pristine W(110), MoOCl4 adsorbed on a full inhibitor layer of butanethiol (bound by BuSH → C4H9* + S* + ½ H2; 2.7 per nm²), lateral cell area: 1.48 nm²
functional: optB88-vdW//r2SCAN+rVV10
remark: not checked against measurements; the inhibitors move aside, over an unknown barrier
molecular adsorption energy (negative if bound): -2.29 eV

amorphous SiO2 with 4.1 OH/nm², Mo(CO)6 adsorbed on a full inhibitor layer of butanoic acid (bound by nPrCOOH + OH* → C4H7O2* + H2O; 3.4 per nm²), less one molecule per cell,, lateral cell area: 1.45 nm²
functional: r2SCAN+rVV10
remark: not checked against measurements; one patch of a glass that a learned potential made; the slab has a lower form
molecular adsorption energy (negative if bound): -0.71 eV

pristine Mo(110), MoCl5 adsorbed on a full inhibitor layer of CF3COOH (bound by CF3COOH → C2OF3* + O* + ½ H2; 3.9 per nm²), lateral cell area: 1.54 nm²
functional: r2SCAN+rVV10
remark: not checked against measurements
molecular adsorption energy (negative if bound): -0.72 eV

clean TiN (100) facet, tricarbonyl(trimethylenemethane)ruthenium adsorbed on a full inhibitor layer of hexafluoroacetylacetone (enol) (bound by Hhfac → C5HO2F6* + ½ H2; 2.8 per nm²), lateral cell area: 1.78 nm²
functional: rev-vdW-DF2//r2SCAN+rVV10
remark: not checked against measurements; its electronic state is in doubt
molecular adsorption energy (negative if bound): -0.35 eV

amorphous Si3N4 with 4.3 NH2 and 4.3 NH per nm², HfCl4 adsorbed on a full inhibitor layer of HCOOH (bound by HCOOH + NH2* → CHO2* + NH3; 4.3 per nm²), less one molecule per cell,, 1.16 nm² cell
functional: ωB97M-V//r2SCAN+rVV10
remark: not checked against measurements; one patch of a glass that a learned potential made; the slab has a lower form
molecular adsorption energy (negative if bound): -1.67 eV

bare Ru(0001), triisobutylaluminium adsorbed, 1.57 nm² cell
functional: optB88-vdW//r2SCAN+rVV10
remark: not checked against measurements
molecular adsorption energy (negative if bound): -2.61 eV

pristine Cu(111), methoxo(methyl)bis(methylcyclopentadienyl)hafnium adsorbed on a full inhibitor layer of acetic acid (bound by AcOH → C2H3O2* + ½ H2; 6.7 per nm²), lateral cell area: 1.48 nm²
functional: rev-vdW-DF2//r2SCAN+rVV10
remark: not checked against measurements
molecular adsorption energy (negative if bound): -0.52 eV

amorphous Al2O3 with 7.2 OH/nm², Mo(CO)6 adsorbed on a full inhibitor layer of butylphosphonic acid (bound by BuPO3H2 + OH* → PC4H10O3* + H2O; 5.4 per nm²), lateral cell area: 1.11 nm²
functional: rev-vdW-DF2//r2SCAN+rVV10
remark: not checked against measurements; one patch of a glass that a learned potential made; the reference layer relaxed to a lower form; the slab has a lower form
molecular adsorption energy (negative if bound): -0.40 eV

amorphous HfO2 with 6.7 OH/nm², tetrakis(dimethylamido)hafnium adsorbed on a full inhibitor layer of trichloro(propyl)silane (bound by Si(nPr)Cl3 + H* → SiC3H7Cl2* + HCl; 2.5 per nm²), less one molecule per cell,, lateral cell area: 1.19 nm²
functional: ωB97M-V//r2SCAN+rVV10
remark: not checked against measurements; one patch of a glass that a learned potential made
molecular adsorption energy (negative if bound): -1.12 eV